Calculated properties

5-layer stack of MoS2 in AbA BcB CbC AcA CaC stacking, atomic planes listed from the bottom, A/B/C for anions and a/b/c for cations by r2SCAN+rVV10 => lattice constant (fixed at the lone layer's) 3.171 Å
a 5-layer stack of WSe2 in AbA CaC BcB CbC BaB stacking, sites lettered from the bottom, anions in capitals by rev-vdW-DF2 (remark: not checked against measurements) => lattice constant (fixed at the lone layer's) 3.299 Å, interlayer binding energy (per interface) 22.63 meV/Å², electrostatic potential step (vacuum above minus below) 53.4 mV, out-of-plane 2D polarization (positive upward) 0.473 pC/m